Simulation summary

amorphous SiO2 with 4.1 OH per nm², reaction O-H* + MoCl5 → O-MoCl4* + HCl at a full inhibitor layer of dichlorodimethylsilane (bound by SiMe2Cl2 + H* → SiC2H6Cl* + HCl; 2.8 per nm²), 1.45 nm² cell by optB88-vdW//r2SCAN+rVV10 (remark: not checked against measurements; one patch of a glass that a learned potential made; the slab has a lower form) → transition-state energy (relative to the separated reactants) 0.61 eV, activation barrier (from the adsorbed state) 1.29 eV, shift of the transition-state energy by the inhibitor (inhibited less uninhibited surface, each at its best site) 1.23 eV, reaction energy (from the separated reactants to the adsorbed products) 0.22 eV, reaction energy (from the separated reactants to the separated products) 0.03 eV